Simulation summary

Task: estimate the HSE result for triclinic C3 Cr1 Mo1 N1 W2 (space group P1).
Answer: calculated energy gap 0.00 eV

Q: What does HISS give for monoclinic Cr1 S5 Se1 Ta2 (space group Cm)?
A: The calculated energy gap is 0.00 eV.

Q: What does HSE give for orthorhombic Ca2 Ir1 Nb4 Pt3 (space group Amm2) (remark: doubtful: it relaxed to a cell whose proportions differ from the given one's by over 8%)?
A: The calculated energy gap is 0.00 eV.

Q: What does TM give for rhombohedral ordered RbAu3Sn0.5Si0.5 (space group R3m)?
A: The calculated energy gap is 0.00 eV.

Task: estimate the HSE result for Ti6MnP2 (space group P-62m).
Answer: calculated energy gap 0.00 eV

Q: What does r2SCAN+SOC give for a cubic Nb(1 1 1) slab (space group Fd-3m) (t_film = 15.4 Å)?
A: The calculated energy gap is 0.00 eV.
When bulk Nb (Im-3m) is measured, the band gap is 0 eV (a metal, no gap).

Task: estimate the rVV10 result for a free-standing 2D crystal of rhombohedral As2 S1 Te2 (space group R-3m) (1-layer).
Answer: calculated energy gap 0.88 eV

Task: estimate the GGA-PBEsol result for hexagonal Cu1 Ga1 La1 (space group P-62m).
Answer: calculated energy gap 0.00 eV

Q: What does HISS give for a rhombohedral Au2 In1 Sb1(11-20) slab (space group R-3m) (t_film = 6.3 Å)?
A: The calculated energy gap is 0.00 eV.

Q: What does HSE give for IrCuS3 (space group C2/m)?
A: The calculated energy gap is 0.00 eV.

Task: estimate the HSE03 result for an orthorhombic Pt3 Sb2(1 1 0) slab (space group Ibam) (t_film = 11.1 Å).
Answer: calculated energy gap 0.00 eV

Task: estimate the HISS result for a hexagonal Ag2 Ti1(10-11) slab (space group P6/mmm) (t_film = 11.1 Å).
Answer: calculated energy gap 0.00 eV